ordered Zr0.25Ti0.75Si0.75Ge0.25 (Pm, No. 6) | r2SCAN | formation energy -0.78 eV/atom
Al5As3GaSb3 (P3m1, No. 156) | PBEsol | formation energy -0.22 eV/atom
copper telluride (CuTe) (P63/mmc, No. 194) | LDA (remark: doubtful: it includes the strain energy of another functional's geometry) | formation energy 0.03 eV/atom [expt.: CuTe (Pmmn): formation enthalpy -6 kcal/mol (298 K)]
HfSSe (P3m1, No. 156) | MACE-MPA-0 (machine-learned potential) (remark: doubtful: it includes the strain energy of another functional's geometry) | formation energy -1.46 eV/atom
hafnium tantalum silicide (HfTa3Si4) (Pm, No. 6) | r2SCAN (remark: doubtful: it includes the strain energy of another functional's geometry) | formation energy -0.52 eV/atom
ordered Sn0.5Ge0.25Si0.25 (R3m, No. 160) | LDA (remark: doubtful: it includes the strain energy of another functional's geometry) | formation energy 0.17 eV/atom
Ga2AlAs2Bi (I-4m2) | PET-MAD-S 1.6 (machine-learned potential) | formation energy -0.32 eV/atom
CaH4MgO4 (C2/m, No. 12) | PBE+D3(BJ) | formation energy -1.86 eV/atom
HfVO4 (R-3m) | PBE (remark: doubtful: it includes the strain energy of another functional's geometry) | formation energy -2.70 eV/atom
Ta3SiC4 (P-43m) | PET-OMAD-S (machine-learned potential) | formation energy 0.08 eV/atom
BiBr6Sb, two-dimensional crystal | r2SCAN (remark: doubtful: it includes the strain energy of another functional's geometry) | formation energy -0.88 eV/atom
thortveitite (O7Sc2Si2) (C2/m, No. 12) | MACE-MPA-0 (machine-learned potential) | formation energy -3.34 eV/atom